Calculated properties

| crystal | symmetry | case | method | result | experiment |
|---|---|---|---|---|---|
| rhombohedral manganese ditelluride | R-3m | -2.4% equibiaxial strain in (0001) | rev-vdW-DF2 | cell length a 3.676 Å; lattice parameter c 38.26 Å; density ρ 6.903 g/cm3; mean nearest-neighbour distance 2.646 Å; minimum first-shell distance around Mn 2.642 Å; d_max from Mn to its first coordination shell 2.654 Å | unstrained MnTe2 (Pa-3): density 6.15 g/cm³ (from lattice constant) |
| Rh3ReAs4 | Pm | - | r2SCAN meta-GGA | cell length a 5.683 Å; b lattice parameter 3.527 Å; lattice parameter c 6.252 Å; density ρ 10.53 g/cm3; mean nearest-neighbour distance 2.447 Å; ∠(a, c) of the conventional cell 90.65 degrees | - |
| monoclinic ordered Hf0.5Zr0.5Ag4 | C2/m | uniaxial strain ε = +2.4% along [100] | r2SCAN meta-GGA | cell length a 5.239 Å; b lattice parameter 14.52 Å; lattice parameter c 5.147 Å; density ρ 10.36 g/cm3; mean nearest-neighbour distance 2.872 Å; minimum first-shell distance around Zr 2.905 Å | - |
| tetragonal La2NiSnO6 | P4/mmm | at 3 GPa | r2SCAN meta-GGA | cell length a 3.955 Å; lattice parameter c 8.024 Å; density ρ 7.292 g/cm3; mean nearest-neighbour distance 2.113 Å; minimum first-shell distance around La 2.632 Å; d_max from La to its first coordination shell 3.014 Å | - |
| Rh4Ni3 | Cm | - | GGA-PBEsol | cell length a 8.230 Å; b lattice parameter 3.652 Å; lattice parameter c 5.779 Å; density ρ 11.34 g/cm3; mean nearest-neighbour distance 2.544 Å; ∠(a, c) of the conventional cell 97.89 degrees | - |
| trigonal Cu4Ag3Sn3 | P3m1 | - | r2SCAN meta-GGA | cell length a 4.191 Å; lattice parameter c 12.31 Å; density ρ 8.282 g/cm3; mean nearest-neighbour distance 2.561 Å; minimum first-shell distance around Cu 2.395 Å; d_max from Cu to its first coordination shell 2.769 Å | - |
| FeAl5 | P-62m | no spin | GGA-PBEsol | cell length a 4.713 Å; lattice parameter c 4.420 Å; density ρ 3.725 g/cm3; mean nearest-neighbour distance 2.638 Å | - |
| tetragonal Sr2FeTaO6 | P4/mmm | - | r2SCAN meta-GGA | cell length a 3.961 Å; lattice parameter c 8.100 Å; density ρ 6.637 g/cm3; mean nearest-neighbour distance 2.108 Å | - |